We ran DFT (PBEsol) on orthorhombic HfTi$_2$AlN (space group Cmcm) and found that its density of states within about 0.4 eV of the Fermi energy is 0.564 states/eV per atom and its highest zone-center phonon frequency of the computed cell is 594.6 cm⁻¹.